MgScZr₂(110) (space group P4mm), thickness t = 11.1 Å by HSE03 → work function Φ 3.49 eV
HgBi₂(101̄0) (space group P3̄m1), thickness t = 7.8 Å by HSE → work function Φ 4.22 eV
Co3Si (space group Cmcm), (110) surface, 14.2 Å film by r²SCAN → work function Φ 4.37 eV
Sc₄IrCo₂(101̄1) (space group R3̄m), thickness t = 11.2 Å by optPBE-vdW → work function Φ 3.13 eV
Ti₂Pt, slab model of the (100) surface, approximately 8 Å thick, with Rh on the outermost Pt sites by r²SCAN → work function Φ 3.59 eV
Y2Rh2Zn (space group Immm), (100) surface, 10.2 Å film by vdW-DF-cx → work function Φ 3.60 eV
RuCo2Ni2Al5 (space group Amm2), (010) surface, 4.0 Å film by GGA-PBEsol → work function Φ 4.73 eV
Y₃Cu₂(100) (space group Cmmm), thickness t = 4.4 Å by r²SCAN → work function Φ 2.98 eV
Zn2InAl2, (100) film, about 10 Å thick (on the ordered crystal's own axes) by HISS → work function Φ 4.54 eV
FeNi6 (space group R-3), (10-11) surface, 12.3 Å film by HSE (remark: doubtful) → work function Φ 3.95 eV
Y₂Pt₂In₃(110) (space group C2/m), thickness t = 11.9 Å by HSE → work function Φ 3.43 eV
Cu2MoBr6 (space group R-3), sheet, 2 layers by r2SCAN+rVV10 → work function Φ 6.00 eV
MgZrNi₂, slab model of the (010) surface, thickness: approx. 10 Å, indexing: ordered cell, substitution: Cd for outermost Mg by GGA-PBEsol → work function Φ 4.02 eV
Y6GaTe5 (space group C2/m), (010) surface, 12.8 Å film by r2SCAN+D3(BJ)-ATM → work function Φ 2.89 eV
AuSn (space group P4/mmm), (110) surface, 14.6 Å film by r²SCAN → work function Φ 4.32 eV
Ba2N2F (space group C2/c), (010) surface, 4.1 Å film by BLYP → work function Φ 0.28 eV
RhNiCu₂(010) (space group C2/m), thickness t = 7.7 Å by GGA-PBEsol → work function Φ 4.63 eV
CaSc4Ga5 (space group P4/mmm), (110) surface, 9.5 Å film by r2SCAN+D3(BJ)-ATM+SOC → work function Φ 3.62 eV
L12 TiIr3 (space group Pm-3m), (111) surface, 11.1 Å film by r²SCAN → work function Φ 5.05 eV
BaSr2Pd (space group Cmcm), (001) surface, 15.5 Å film by HSE12s → work function Φ 2.45 eV
YbOBr (space group P4/nmm), two-dimensional structure, 2-layer-thick film by rVV10 → work function Φ 6.92 eV
Y₃PtPd₂In₃(101̄0) (space group P6̄2m), thickness t = 13.1 Å by HSE → work function Φ 3.44 eV
MnFeGe (space group Pnma), (001) surface, 11.2 Å film by GGA-PBEsol → work function Φ 4.45 eV
MgAu₈Ga₂(100) (space group C2/m), thickness t = 14.2 Å by r²SCAN → work function Φ 4.59 eV
ScCoGe(101̄0) (space group P6̄2m), thickness t = 16.5 Å by GGA-PBEsol → work function Φ 3.66 eV
CrFeSb₄(110) (space group P2/m), thickness t = 11.1 Å by r2SCAN+rVV10 → work function Φ 4.69 eV
CaCoSi(100) (space group P4/nmm), thickness t = 5.8 Å by r²SCAN → work function Φ 2.80 eV
YNpSb₂(110) (space group P4/mmm), thickness t = 6.1 Å by r²SCAN → work function Φ 3.93 eV
VNi(110) (space group P4/nmm), thickness t = 10.4 Å by r2SCAN+rVV10 → work function Φ 4.85 eV
ordered MgZr₀.₅Ti₀.₅(110) (space group P4mm), thickness t = 8.4 Å by r²SCAN → work function Φ 3.52 eV
Nb₄VRu(101) (space group P4/mmm), thickness t = 9.0 Å by r²SCAN → work function Φ 3.53 eV
TiV (space group P4/nmm), (001) surface, 6.4 Å film by TM (remark: doubtful: the cell isn't fully relaxed) → work function Φ 3.52 eV